Q: What does AM05 give for ordered Hf0.5Ti2.5Fe2Ni [I4/mmm] (remark: doubtful: it includes the strain energy of another functional's geometry)?
A: The energy of formation is -0.4 eV per atom.